First-principles data

- CaScSi3O8(OH) in P-1: r²SCAN hole–LO-phonon Fröhlich coupling α_h 8.30, average LO phonon energy 75 meV